DFT results

Ba3La3Cu6O14 (Fmm2)
functional: r2SCAN+rVV10
V/N: 13.4 Å3/atom